In6N2P3Sb in Pm, selenium-for-phosphorus substitution (site 3 of 3), 1 out of 6 by r2SCAN => density of states within about 0.4 eV of the Fermi level 0.131 states/eV per atom
Co3Pd2 in P3m1 by r2SCAN => density of states within about 0.4 eV of the Fermi level 0.801 states/eV per atom, spin polarisation near the Fermi level -64.35 %, largest spin moment on one atom 2.114 μB
ZnCd4S3Se2 in Immm by PBEsol => density of states within about 0.4 eV of the Fermi level 0.221 states/eV per atom
As4Te3 in R-3m, neutral tellurium vacancy (6-fold site), 49-site supercell by optB86b-vdW => density of states within about 0.4 eV of the Fermi level 0.364 states/eV per atom
Nb2RuPd5 in Pbam, neutral Pd vacancy (site 2 of 3), 32-atom cell by PBEsol => density of states within about 0.4 eV of the Fermi level 0.629 states/eV per atom
B4PdPt5 in C2 by r2SCAN+rVV10 => density of states within about 0.4 eV of the Fermi level 0.142 states/eV per atom
Fe3Ge in Pm-3m, Pd substituting for Ge, 1 in 8 by r2SCAN => density of states within about 0.4 eV of the Fermi level 0.540 states/eV per atom, spin polarisation near the Fermi level -18.94 %, largest spin moment on one atom 2.718 μB
ordered SnS1.5Te0.5 in P3m1, neutral tellurium vacancy, 24-site supercell by SCAN => density of states within about 0.4 eV of the Fermi level 0.271 states/eV per atom
AgPdY2 in Fm-3m, zinc-for-silver substitution, 1 out of 8 by HSE12 => density of states within about 0.4 eV of the Fermi level 0.525 states/eV per atom
GeRhSc in Pnma by r2SCAN => density of states within about 0.4 eV of the Fermi level 0.421 states/eV per atom
NiCo2S4 in I41/amd, Pd substituting for Ni, 1 in 4 by PBEsol => density of states within about 0.4 eV of the Fermi level 0.538 states/eV per atom
Co3Ni4Cu in P4mm, Rh substituting for Co (next to 8 Co and 4 Cu), 16.7% Rh by AM05 => density of states within about 0.4 eV of the Fermi level 1.259 states/eV per atom, spin polarisation near the Fermi level -56.15 %, net spin moment of the cell 13.51 μB, largest spin moment on one atom 1.674 μB
ordered Pt3Ge1.5Si0.5 in C2/m, neutral platinum vacancy (next to 3 Ge, 4 Pt and 2 Si), 30-site supercell by PBEsol => density of states within about 0.4 eV of the Fermi level 0.350 states/eV per atom
HfTa5Mo6 in Immm, neutral O interstitial, 24-atom cell by r2SCAN => density of states within about 0.4 eV of the Fermi level 0.716 states/eV per atom
Pt3Si in Pnma, Al substituting for Si, 1 in 8 by r2SCAN+rVV10+SOC => density of states within about 0.4 eV of the Fermi level 0.309 states/eV per atom
Mo5N4Ti2V in Pmm2, neutral antisite titanium on the molybdenum sublattice (site 1 of 5), 24-site supercell by HSEsol => density of states within about 0.4 eV of the Fermi level 0.384 states/eV per atom